First-principles data

## Mn3Fe (I4/mmm), (100) surface, 7.0 Å film
PET-OMat-S (machine-learned potential) results
surface energy: 2.67 J m-2

## Al₂Ga₂AsSb₃ (010) surface (Cm, monoclinic), film thickness 10.7 Å
rMS-RPBEl results
remark: doubtful: it includes the strain energy of another functional's geometry
surface energy: 0.50 J m-2